Calculated properties

PBEsol ΔSCF on r²SCAN+rVV10 geometries predicts that a surface O atom (bonded to 2 H and Al; donating an H bond to Br, donating an H bond to O; 0.1 Å above the adsorbate-free surface's top heavy atom) beside reacted HBr (split into Br (with no bond to the surface) and H (on O)) on OH/H-terminated AlN(10-10) (one OH on each top-layer Al, one H on each top-layer N) (adsorption density 1.08 nm⁻²) (remark: its lab check passed, but had no case like this; the surface is metastable, as it has a lower form; other products may be lower) has an O 1s core-level binding energy (CLBE, from the surface's pre-adsorption vacuum level, aligned to one measured peak) of 538.30 eV.

r²SCAN ΔSCF on r²SCAN+rVV10 geometries gives a surface O atom (bonded to H and Si, and to Fe of the adsorbate; 0.1 Å above the adsorbate-free surface's top heavy atom) beside the adsorbed product of the step O-Fe(C5H5)* + H2S → O-Fe(SH)* + CpH (earlier: FeCp2 binds at O-H and loses Cp as CpH) on silanol-terminated SiO₂ (α-cristobalite, (101) face) with 4.9 single ≡Si–OH sites per nm² (adsorption density 0.61 nm⁻²) (remark: its lab check passed, but had no case like this; the product may have lower forms) an O 1s core-level binding energy (CLBE, from the surface's pre-adsorption vacuum level, aligned to one measured peak) of 540.13 eV, a ΔEB(O 1s) relative to the substrate line of 2.16 eV, an O 1s XPS shift due to initial-state effects, measured from the substrate's own peak of 1.83 eV and an O 1s XPS shift due to final-state effects, measured from the substrate's own peak of 0.33 eV.

r²SCAN ΔSCF on r²SCAN+rVV10 geometries predicts that a surface O atom (bonded to H and Hf; 0.4 Å above the adsorbate-free surface's top heavy atom) beside intact adsorbed Ti(OMe)4 on OH-terminated m-HfO₂(-111) (terminal OH: 2.3 nm⁻², bridging OH: 2.3 nm⁻²) (adsorption density 0.76 nm⁻²) (remark: its lab check passed, but had no case like this; a bond of the surface opens) has an O 1s core-level binding energy (CLBE, from the surface's pre-adsorption vacuum level, aligned to one measured peak) of 535.63 eV, a ΔEB(O 1s) relative to the substrate line of 0.42 eV, an O 1s XPS shift due to initial-state effects, measured from the substrate's own peak of -0.62 eV and an O 1s XPS shift due to final-state effects, measured from the substrate's own peak of 1.04 eV.

HSE06 ΔSCF on r²SCAN+rVV10 geometries predicts that an O atom (bonded to H and C; donating an H bond to O) of intact adsorbed acetylacetone (enol) on clean (010) surface of β-Ga₂O₃ (adsorption density 0.73 nm⁻²) (remark: its lab check passed, but had no case like this; the surface is metastable, as it has a lower form; at best metastable, as a reacted form is lower; a bond of the surface opens) has an O 1s core-level binding energy (CLBE, from the surface's pre-adsorption vacuum level, aligned to one measured peak) of 537.34 eV and a ΔEB(O 1s) relative to the substrate line of 1.05 eV.

r²SCAN ΔSCF on r²SCAN+rVV10 geometries gives a surface O atom (bonded to 2 Zr, and to In of the adsorbate; level with the adsorbate-free surface's top heavy atom) beside intact adsorbed InMe3 on bare monoclinic ZrO2(-111) (coverage 0.75 per nm²) (remark: its lab check passed, but had no case like this) an O 1s core-level binding energy (CLBE, from the surface's pre-adsorption vacuum level, aligned to one measured peak) of 534.52 eV, a ΔEB(O 1s) relative to the substrate line of -0.63 eV, an O 1s XPS shift due to initial-state effects, measured from the substrate's own peak of -0.70 eV and an O 1s XPS shift due to final-state effects, measured from the substrate's own peak of 0.07 eV.

r²SCAN ΔSCF on r²SCAN+rVV10 geometries predicts that an O atom (bonded to C and Ti) of intact adsorbed Ti(OMe)4 on Al₂O₃(0001) (α phase, clean surface) (adsorption density 0.73 nm⁻²) (remark: its lab check passed, but had no case like this) has an O 1s core-level binding energy (CLBE, from the surface's pre-adsorption vacuum level, aligned to one measured peak) of 536.40 eV, a ΔEB(O 1s) relative to the substrate line of 1.06 eV, an O 1s XPS shift due to initial-state effects, measured from the substrate's own peak of 1.41 eV and an O 1s XPS shift due to final-state effects, measured from the substrate's own peak of -0.35 eV.

r²SCAN ΔSCF on r²SCAN+rVV10 geometries gives a surface O atom (bonded to Zn, and to In of the adsorbate; accepting an H bond from O; 0.6 Å above the adsorbate-free surface's top heavy atom) beside the adsorbed product of the step O-In(NMe2)2* + H2O → O-In(NMe2)(OH)* + HNMe2 (earlier: In(NMe2)3 monomer binds at O-H and loses NMe2 as HNMe2) on hydroxylated wurtzite ZnO(0001), with 5.6 bridging OH per nm² (coverage 0.92 per nm²) (remark: its lab check passed, but had no case like this; the slab has an unscreened polarization field; the slab's own field lowers the top's lines by roughly 0.2 eV against the substrate's; the product may have lower forms) an O 1s core-level binding energy (CLBE, from the surface's pre-adsorption vacuum level, aligned to one measured peak) of 531.98 eV, a ΔEB(O 1s) relative to the substrate line of -1.30 eV and an O 1s XPS shift due to initial-state effects, measured from the substrate's own peak of -1.30 eV.

r²SCAN ΔSCF on r²SCAN+rVV10 geometries gives an O atom (in C6O5W; bonded to C; one of 5 alike) of reacted W(CO)6 (split into C6O5W (on Al) and O (on Al)) on bare Al(111) (coverage 0.91 per nm²) (remark: its lab check passed, but had no case like this; other products may be lower) an O 1s core-level binding energy (CLBE, Fermi-level reference, aligned to one measured peak) of 532.74 eV.

r²SCAN ΔSCF on r²SCAN+rVV10 geometries gives an O atom (in C9H21O3Ti; bonded to C and Ti; one of 3 alike) of the adsorbed product of the step Si-H* + Ti(OiPr)4 → Si-Ti(OiPr)3* + iPrOH on dimerized (100) surface of Si₀.₅Ge₀.₅ with (2×1) periodicity and one hydrogen atom adsorbed on each dimer atom (adsorption density 0.82 nm⁻²) (remark: its lab check passed, but had no case like this; one random arrangement of the alloy; the product may have lower forms) an O 1s core-level binding energy (CLBE, from the surface's pre-adsorption vacuum level, aligned to one measured peak) of 536.08 eV.

PBEsol ΔSCF on r²SCAN geometries predicts that an O atom (bonded to 2 Zr at 2.11 to 2.18 Å and 1 W at 2.11 Å; 1.8 Å from the defect's centre; 2.0 Å into the orthorhombic Hf0.5Zr0.5O2 from the electrode's outer plane that the polarization points towards) at an O vacancy (2.1 Å into the orthorhombic Hf0.5Zr0.5O2 from the electrode's outer plane that the polarization points towards) in a stack of orthorhombic-phase Hf₀.₅Zr₀.₅O₂ layer contacted on both sides by W(001), with oxygen added at 6.0 atoms nm⁻² (remark: atoms' shifts narrowly missed their lab check; one small model of the interface; the stack has a lower, rebuilt form; the oxide's binding energies are probably too high) has an O 1s XPS peak position in binding energy (EF = 0, calibrated to one measured peak) of 530.51 eV.

r²SCAN ΔSCF on r²SCAN+rVV10 geometries gives an O atom (in C2H7GaNO; bonded to H and Ga; accepting an H bond from O) of the adsorbed product of the step O-Ga(NMe2)2* + H2O → O-Ga(NMe2)(OH)* + HNMe2 (earlier: Ga(NMe2)3 monomer binds at O-H and loses NMe2 as HNMe2) on amorphous InGaZnO₄ with 6.9 OH groups/nm² (adsorption density 0.86 nm⁻²) (remark: its lab check passed, but had no case like this; one small patch, and a learned potential made the glass; the surface is metastable, as it has a lower form; the product may have lower forms) an O 1s core-level binding energy (CLBE, from the surface's pre-adsorption vacuum level, aligned to one measured peak) of 536.83 eV, a ΔEB(O 1s) relative to the substrate line of 2.28 eV, an O 1s XPS shift due to initial-state effects, measured from the substrate's own peak of 0.68 eV and an O 1s XPS shift due to final-state effects, measured from the substrate's own peak of 1.60 eV.

PBEsol ΔSCF on r²SCAN+rVV10 geometries predicts that a surface O atom (bonded to Ge, and to Si of the adsorbate; 0.1 Å above the adsorbate-free surface's top heavy atom) beside the adsorbed product of the step O-H* + SiH2Cl2 → O-SiH2Cl* + HCl on Ge(100)-(2×1), with one OH and one H on each dimer, and every OH on the same side of the row (coverage 0.78 per nm²) (remark: its lab check passed, but had no case like this; the product may have lower forms) has an O 1s core-level binding energy (CLBE, from the surface's pre-adsorption vacuum level, aligned to one measured peak) of 535.90 eV.

PBEsol ΔSCF on r²SCAN+rVV10 geometries predicts that a surface O atom (bonded to Ti, and to Ti of the adsorbate; 0.3 Å above the adsorbate-free surface's top heavy atom) beside the adsorbed product of the step O-Ti(OtBu)3* + H2O → O-Ti(OH)(OtBu)2* + tBuOH (earlier: Ti(OtBu)4 binds at O-H and loses OtBu as tBuOH) on hydroxylated anatase TiO2(001), with 4.7 terminal OH per nm² (coverage 0.78 per nm²) (remark: its lab check passed, but had no case like this; the real surface's full reconstruction is left out; the product may have lower forms) has an O 1s core-level binding energy (CLBE, from the surface's pre-adsorption vacuum level, aligned to one measured peak) of 535.44 eV and a ΔEB(O 1s) relative to the substrate line of -0.24 eV.

RPBE ΔSCF on r²SCAN+rVV10 geometries predicts that an O atom (bonded to C; one of 3 alike) of intact adsorbed tricarbonyl(1,3-cyclohexadiene)ruthenium on bare Cu(111) (coverage 1.14 per nm²) (remark: its lab check passed, but had no case like this; partly dissociated, with a bond stretched by over 18%; at best metastable, as a reacted form is lower) has an O 1s core-level binding energy (CLBE, Fermi-level reference, aligned to one measured peak) of 531.89 eV.

r²SCAN ΔSCF on r²SCAN+rVV10 geometries predicts that an O atom (in C4H10O3P; bonded to H and P) of reacted BuPO3H2 (split into C4H10O3P (on Ti) and H (on Ti)) on clean TiN(100) (adsorption density 0.56 nm⁻²) (remark: its lab check passed, but had no case like this; other products may be lower; the hole is probably overscreened in this small cell) has an O 1s core-level binding energy (CLBE, Fermi-level reference, aligned to one measured peak) of 532.52 eV.

RPBE ΔSCF on r²SCAN+rVV10 geometries gives an O atom (bonded to C; O-C 1.18 Å; one of 2 alike) of intact adsorbed dicobalt hexacarbonyl tert-butylacetylene on Ir(111) with a quarter monolayer of O adsorbed at fcc hollows in a (2×2) pattern (adsorption density 0.98 nm⁻²) (remark: its lab check passed, but had no case like this; at best metastable, as a reacted form is lower) an O 1s core-level binding energy (CLBE, Fermi-level reference, aligned to one measured peak) of 531.09 eV.

r²SCAN ΔSCF on r²SCAN+rVV10 geometries predicts that an O atom (in O2Ru; bonded to Ru, and to Si of the surface) of reacted RuO4 (split into ORu (on Si) and 3 × O (on Si)) on Si(100)-(2×1), with one NH2 and one H on each dimer, and every NH2 on the same side of the row (coverage 0.85 per nm²) (remark: its lab check passed, but had no case like this; other products may be lower) has an O 1s core-level binding energy (CLBE, from the surface's pre-adsorption vacuum level, aligned to one measured peak) of 533.63 eV.

PBEsol ΔSCF on r²SCAN geometries predicts that an O atom (bonded to 1 Si at 1.75 Å and 3 Hf at 2.17 to 2.35 Å; bonded to the added Si; 4.1 Å into the monoclinic HfO2(010) from the electrode's outer plane) at Si on Hf's site (3.2 Å into the monoclinic HfO2(010) from the electrode's outer plane) in a stack of Pt(111)-electrode/monoclinic HfO₂(010)/Pt(111)-electrode structure (remark: atoms' shifts narrowly missed their lab check; one small model of the interface; atoms move off their sites; the oxide's binding energies are probably too high) has an O 1s XPS peak position in binding energy (EF = 0, calibrated to one measured peak) of 531.44 eV.

HSE06 ΔSCF on r²SCAN+rVV10 geometries gives a surface O atom (bonded to 3 Cu, and to Si of the adsorbate; level with the adsorbate-free surface's top heavy atom) beside reacted SiMe3Cl (split into C3H9Si (on Cu and O) and Cl (on Cu)) on clean Cu₂O(111) (adsorption density 0.81 nm⁻²) (remark: its lab check passed, but had no case like this; another termination may be more stable; the surface is metastable, as it has a lower form; includes a rearrangement of the slab; other products may be lower) an O 1s core-level binding energy (CLBE, from the surface's pre-adsorption vacuum level, aligned to one measured peak) of 536.93 eV and a ΔEB(O 1s) relative to the substrate line of 1.26 eV.

PBEsol ΔSCF on r²SCAN+rVV10 geometries predicts that an O atom (bonded to W, and to Ru of the surface) of intact adsorbed WOCl4 on Ru(0001), with a quarter layer of O in hcp hollows (2×2) (coverage 0.99 per nm²) (remark: its lab check passed, but had no case like this; at best metastable, as a reacted form is lower) has an O 1s core-level binding energy (CLBE, Fermi-level reference, aligned to one measured peak) of 530.64 eV.

RPBE ΔSCF on r²SCAN+rVV10 geometries gives a surface O atom (bonded to 3 Mo, and to Hf of the adsorbate; 0.1 Å above the adsorbate-free surface's top heavy atom; one of 2 alike) beside reacted Hf(NEtMe)4 (split into C9H24HfN3 (on Mo and O) and C3H8N (on Mo)) on Mo(110), with half a layer of O in threefold hollows (2×1) (coverage 0.55 per nm²) (remark: its lab check passed, but had no case like this; other products may be lower) an O 1s core-level binding energy (CLBE, Fermi-level reference, aligned to one measured peak) of 530.64 eV.

PBEsol ΔSCF on r²SCAN geometries predicts that an O atom (bonded to 3 Hf at 2.01 to 2.12 Å; 2.6 Å from the defect's centre; 3.5 Å into the monoclinic HfO2(001) from the electrode's outer plane) at interstitial O (1.9 Å into the monoclinic HfO2(001) from the electrode's outer plane) in a stack of monoclinic HfO2(001) between Ti3AlC(001) electrodes (remark: atoms' shifts narrowly missed their lab check; one small model of the interface; the stack's own moments are left out; the oxide's binding energies are probably too high) has an O 1s XPS peak position in binding energy (EF = 0, calibrated to one measured peak) of 531.33 eV.

r²SCAN ΔSCF on r²SCAN+rVV10 geometries predicts that a surface O atom (bonded to Si, and to Al of the adsorbate; accepting 2 H bonds from N; 0.1 Å below the adsorbate-free surface's top heavy atom) beside intact adsorbed AlCl3 on β-Si3N4(0001) with 6.0 OH and 6.0 NH per nm² (coverage 0.67 per nm²) (remark: its lab check passed, but had no case like this; the surface is metastable, as it has a lower form; a bond of the surface opens) has an O 1s core-level binding energy (CLBE, from the surface's pre-adsorption vacuum level, aligned to one measured peak) of 536.87 eV.

RPBE ΔSCF on r²SCAN+rVV10 geometries predicts that an O atom (in C12H9Co2O6; bonded to C; O-C 1.14 Å; one of 2 alike) of reacted dicobalt hexacarbonyl tert-butylacetylene (split into C12H9Co2O6 (on Pt) and H (on Pt)) on bare Pt(111) (coverage 0.94 per nm²) (remark: its lab check passed, but had no case like this; other products may be lower; a charge-transfer final state, so the main line may lie higher) has an O 1s core-level binding energy (CLBE, Fermi-level reference, aligned to one measured peak) of 532.43 eV.

r²SCAN ΔSCF on r²SCAN+rVV10 geometries predicts that an O atom (bonded to C, and to 2 La of the surface) of intact adsorbed HCOOH on pristine hexagonal La₂O₃(0001) (adsorption density 0.83 nm⁻²) (remark: its lab check passed, but had no case like this; at best metastable, as a reacted form is lower; a bond of the surface opens; a little less sure, as it converged slowly) has an O 1s core-level binding energy (CLBE, from the surface's pre-adsorption vacuum level, aligned to one measured peak) of 535.16 eV.

PBEsol ΔSCF on r²SCAN+rVV10 geometries gives an O atom (in C2H3O2; bonded to C, and to Sn of the surface) of the adsorbed product of the step OH* + AcOH → OAc* + H2O on hydroxylated rutile SnO₂(110) slab, 4.7 terminal OH and 4.7 μ-OH per nm² (adsorption density 0.78 nm⁻²) (remark: its lab check passed, but had no case like this; the product may have lower forms) an O 1s core-level binding energy (CLBE, from the surface's pre-adsorption vacuum level, aligned to one measured peak) of 537.11 eV and a ΔEB(O 1s) relative to the substrate line of 1.17 eV.

LAK ΔSCF on r²SCAN geometries predicts that an O atom (bonded to 1 Nb at 1.80 Å and 1 Ru at 2.05 Å with an angle of 98°; bonded to the added Nb; 2.1 Å into the amorphous SiO2 from the electrode's outer plane) at Nb on Si's site (2.5 Å into the amorphous SiO2 from the electrode's outer plane) in a stack of Ru(0001)/amorphous SiO₂/Ru(0001) with an excess of 1.1 O atoms nm⁻² (remark: atoms' shifts narrowly missed their lab check; one small model of the interface; the oxide's binding energies are probably too high) has an O 1s XPS peak position in binding energy (EF = 0, calibrated to one measured peak) of 530.00 eV.

PBEsol ΔSCF on r²SCAN+rVV10 geometries predicts that a surface O atom (bonded to H and Ga, and to Zn of the adsorbate; level with the adsorbate-free surface's top heavy atom) beside the adsorbed product of the step O-H* + ZnEt2 → O-ZnEt* + C2H6 on OH/H-terminated GaAs(110) (one OH on each top-layer Ga, one H on each top-layer As) (adsorption density 0.74 nm⁻²) (remark: its lab check passed, but had no case like this; the surface is metastable, as it has a lower form; the product may have lower forms) has an O 1s core-level binding energy (CLBE, from the surface's pre-adsorption vacuum level, aligned to one measured peak) of 536.27 eV.

r²SCAN ΔSCF on r²SCAN+rVV10 geometries predicts that an O atom (in C6O5W; bonded to C, and to Ti of the surface; one of 2 alike) of reacted W(CO)6 (split into C6O5W (on Si and Ti) and O (on Si and Ti)) on clean C54-TiSi₂(001) (adsorption density 0.64 nm⁻²) (remark: its lab check passed, but had no case like this; the thin slab distorts; the surface is metastable, as it has a lower form; other products may be lower) has an O 1s core-level binding energy (CLBE, Fermi-level reference, aligned to one measured peak) of 533.09 eV.

PBEsol ΔSCF on r²SCAN+rVV10 geometries predicts that a surface O atom (bonded to H and Ta, and to Ta of the adsorbate; 2.2 Å below the adsorbate-free surface's top heavy atom) beside the adsorbed product of the step O-H* + Ta(NtBu)(NEt2)3 → O-Ta(NtBu)(NEt2)2* + HNEt2 on amorphous Ta₂O₅ with 4.7 OH groups/nm² (adsorption density 0.79 nm⁻²) (remark: its lab check passed, but had no case like this; one small patch, and a learned potential made the glass; the surface is metastable, as it has a lower form; the product may have lower forms) has an O 1s core-level binding energy (CLBE, from the surface's pre-adsorption vacuum level, aligned to one measured peak) of 536.05 eV and a ΔEB(O 1s) relative to the substrate line of 0.70 eV.

r²SCAN ΔSCF on r²SCAN+rVV10 geometries predicts that an O atom (in CH2O; bonded to C, and to 2 Ta of the surface) of the adsorbed product of the step OMe* → H2C=O* + H* (earlier: OMe is adsorbed alone) on pristine tantalum (110) substrate (adsorption density 0.81 nm⁻²) (remark: the product may have lower forms) has an O 1s core-level binding energy (CLBE, Fermi-level reference, aligned to one measured peak) of 531.48 eV.